Calculated properties

According to r²SCAN, La5 Rh1 Zn2 in Pbam has an average QTAIM atomic volume of La of 27.6 Å^3, an average QTAIM atomic volume of Rh of 33.2 Å^3 and an average QTAIM atomic volume of Zn of 32.2 Å^3.